1. Ba1 Ca1 Si1 in Pnma, P interstitial defect (P_i): the study of a defect (r2SCAN, against HSE06's band edges) defect's formation energy in mid-gap, under the growth that favours it 2.09 eV, interstitial's formation energy in mid-gap, from its element -0.56 eV
2. 1T-TiS2 in P-3m1, interstitial Na: the study of a defect (r2SCAN+rVV10, against HSE06's band edges) defect's formation energy in mid-gap, under the growth that favours it 0.39 eV, interstitial's formation energy in mid-gap, from its element -1.82 eV
3. In4As3P in P-43m, interstitial Cu: the study of a defect (r2SCAN+rVV10, against HSE06's band edges) defect's formation energy in mid-gap, under the growth that favours it 0.89 eV, interstitial's formation energy in mid-gap, from its element 0.89 eV
4. Sc1 Se2 in C2/m, Mg interstitial defect (Mg_i): the study of a defect (r2SCAN, against HSE06's band edges) defect's formation energy in mid-gap, under the growth that favours it 1.03 eV, interstitial's formation energy in mid-gap, from its element -1.96 eV
5. SrMg2O3 in Immm, interstitial Cd: the study of a defect (r2SCAN, against HSE06's band edges) defect's formation energy in mid-gap, under the growth that favours it 5.90 eV, interstitial's formation energy in mid-gap, from its element 5.90 eV
6. N6 Sc5 Y1 in C2/m, Hf-for-Y substitution (Hf_Y): the study of a defect (r2SCAN, against HSE06's band edges) defect's formation energy in mid-gap, under the growth that favours it -1.33 eV
7. Ge4 Se3 Te1 in Pmn21, Bi-for-Te substitution (Bi_Te): the study of a defect (r2SCAN+rVV10, against HSE06's band edges) defect's formation energy in mid-gap, under the growth that favours it 1.29 eV, defect's formation energy in mid-gap on its cheapest site, under the growth that favours it 1.29 eV
8. CuHg2BSe4 in I-4, interstitial Co: the study of a defect (r2SCAN, against HSE06's band edges) defect's formation energy in mid-gap, under the growth that favours it 1.51 eV, interstitial's formation energy in mid-gap, from its element 0.93 eV
9. PdSe2 in C2/c, interstitial Cl: the study of a defect (r2SCAN, against HSE06's band edges) defect's formation energy in mid-gap, under the growth that favours it 3.10 eV, interstitial's formation energy in mid-gap, from its element 1.90 eV
10. hexagonal Al4SiC4, Cu interstitial defect (Cu_i): the study of a defect (r2SCAN, against HSE06's band edges, with one trapped carrier's self-interaction removed) defect's formation energy in mid-gap, under the growth that favours it 2.87 eV, interstitial's formation energy in mid-gap, from its element 2.71 eV
11. Al22 Mg7 O40 in Cm, Na interstitial defect (Na_i): the study of a defect (r2SCAN, against HSE06's band edges) defect's formation energy in mid-gap, under the growth that favours it -1.27 eV, mid-gap cost of interstitial Na from its element -1.50 eV
12. BaSn2S3 in P21/m, interstitial Ni: the study of a defect (r2SCAN+rVV10, against HSE06's band edges) defect's formation energy in mid-gap, under the growth that favours it 1.07 eV, interstitial's formation energy in mid-gap, from its element 0.79 eV